Task: estimate the Boltzmann equation in PET-MAD, on a structure that the potential relaxed and DFT didn't result for AlGaOs₃Si₃ [P1̄, No. 2] (temperature: 300).
Answer: mean phonon thermal conductivity κ_ph at 300 K from the Peierls-Boltzmann equation with a learned interatomic potential 8.58 W/m·K, κ_L along the highest-κ_L direction (BTE, MLIP, 300 K) 9.65 W/m·K, lowest principal lattice thermal conductivity (LTC) at 300 K from a phonon BTE calculation with a machine learning potential (MLP) 7.37 W/m·K, highest-to-lowest directional ratio of lattice thermal conductivity κ_l at 300 K obtained by solving the BTE with a machine learning potential (MLP) 1.31, average isotopically pure lattice thermal conductivity at 300 K (BTE, machine-learning potential) 8.66 W/m·K and mean frequency-normalised phonon linewidth at 300 K from MLIP-based Boltzmann transport 1.08 %